Computed values

When trigonal Y₂Pt₆Ge in P3̄m1 is calculated with r2SCAN, the ρλ figure of merit along the worst transport axis is 23.5 ×10⁻¹⁶ Ω m². We ran r2SCAN on La2Rh3Si in R-3m and found that its shear modulus G is 38.6 GPa, its Young's modulus (Y) is 106 GPa, its Poisson's ratio (μ) is 0.37, its theoretical density is 9.18 g cm⁻³, its inverse volume compressibility is 132 GPa and its universal anisotropy index A^U is 3.6.